BLYP predicts that tetragonal Mg4YSe5 [I4/mmm] (keeping the Mg4ScSe5 lattice) has a computed electronic band gap of 0.00 eV.

HSEsol+SOC predicts that rhombohedral ordered Sc2Cd0.5Zn0.5Cu [R-3m] (+0.75% (0001) biaxial strain) has a computed electronic band gap of 0.00 eV.